First-principles data

- PdMnSr2O6 in R-3: r2SCAN+U hole mass (in the ab plane) 2.5 m_e, hole mass (along c) 3.3 m_e
- Tb2PmRb3Te6 in C2/m: r2SCAN+rVV10 hole mass (along a) 0.38 m_e, hole mass (along b) 0.38 m_e, hole mass (normal to the ab plane) 2.4 m_e
- InSc2KS4 in P-6m2: r²SCAN hole mass (in the ab plane) 2.1 m_e, hole mass (along c) 0.38 m_e
- molybdic oxide-II in P21/m: r2SCAN+rVV10 hole mass (along a) 0.91 m_e, hole mass (along b) 1.7 m_e
- VSe2O6 in P4cc: r2SCAN+U hole mass (along c) 37 m_e
- layered MnLi2O3 in C2/m: r2SCAN+U hole mass (at 2° from a) 9.7 m_e, hole mass (along b) 13 m_e
- C17H17BrN2 in P-1: r2SCAN+rVV10 hole mass (at 2° from a) 7.5 m_e, hole mass (at 15° from the normal to the ab plane) 16 m_e
- α-gadolinium metaborate: r²SCAN hole mass (at 2° from the normal to the bc plane) 1.2 m_e, hole mass (at 2° from c) 2.4 m_e, hole mass (along b) 7.1 m_e
- InNaP2O7 in P21/c: r²SCAN hole mass (along c) 1.6 m_e, hole mass (along b) 4.2 m_e, hole mass (normal to the bc plane) 39 m_e
- InSrRbO3 in Cmcm: r²SCAN hole mass (along c) 1.1 m_e, hole mass (along a) 10 m_e, hole mass (along b) 11 m_e
- ZnLi10P4S16 in P1: r²SCAN hole mass (at 3° from the normal to the ab plane) 1.4 m_e, hole mass (at 3° from the normal to the ac plane) 2.0 m_e, hole mass (at 4° from a) 4.6 m_e
- In11Cu9Se20 in I-4: r2SCAN+rVV10 hole mass (in the ab plane) 2.0 m_e, hole mass (along c) 2.7 m_e